First-principles data

Q: What does PBEsol+D3(BJ) give for tetragonal CaCdF4 [I41/amd]?
A: The atomic volume is 13.0 Å³ per atom.

Q: What does SOGGA give for tetragonal Au2AgZn [P4/mmm] (remark: without LO-TO splitting)?
A: The top zone-centre optical mode is 187 1/cm.

Task: estimate the Stillinger-Weber (force field) result for tetragonal HgZn4Te5 [I-4m2] (pressurized to 2 GPa) (remark: without LO-TO splitting).
Answer: top zone-centre optical mode 285 1/cm

Task: estimate the DD-RSH-CAM result for monoclinic BaGaH5 [P21].
Answer: calculated band gap 5.09 eV

Task: estimate the DFT (r2SCAN) result for Zn8S3SeTe4 [P3m1].
Answer: atomic volume 24.4 Å³ per atom

Q: What does DFT-PBEsol give for tetragonal TiHfZr2 [P4/mmm] (same cell size and shape as ScHfZr2)?
A: The mean NN distance is 3.148 Å and the average distance from the Ti site to its 12 nearest neighbors is 3.150 Å.

Q: What does CHGNet 0.3.0 (machine-learned potential) give for trigonal Au2CrO2 [P-3m1] (under biaxial strain of +1% in the (0001) plane)?
A: The atomic volume is 14.0 Å³ per atom.

Q: What does DFT (r2SCAN) give for GaSn [P-6m2]?
A: The ρ_0λ along c is 6.023 10⁻¹⁶ Ω m².